DFT results

According to r2SCAN+rVV10, the added Zr atom (originally bonded to 6 F) carrying 4 tfac (the surface has 4 F fewer; tfac = trifluoroacetylacetonate) on β-phase ZrF4(100) with a single added ZrF4 unit (1.54 nm² surface cell) (remark: a state may be metastable; crowded by its periodic images) has a Bader charge of the Zr atom of 2.78 e, a total Bader charge of the ligands of -2.53 e, an outward displacement of the Zr atom of 1.32 Å, a length of the Zr atom's shortest bond to the surface of 2.12 Å and a number of the Zr atom's remaining bonds to the surface of 1.
At the r2SCAN+rVV10 level, a top Zr atom (originally bonded to 6 F; already out on the surface, 6.4 Å from its lattice site) carrying 3 OiPr (the surface has 3 F fewer) on fluorinated m-ZrO2(-111) with 18.0 F/nm² (reconstructed surface, 1.33 nm² cell) (remark: includes a rearrangement of the surface; the surface has many rebuilt forms, and lower ones may exist; the surface is metastable, as it has a lower form) shows a Bader charge of the Zr atom of 2.66 e, a total Bader charge of the ligands of -1.66 e, an outward displacement of the Zr atom of -1.19 Å, a length of the Zr atom's shortest bond to the surface of 2.17 Å and a number of the Zr atom's remaining bonds to the surface of 3.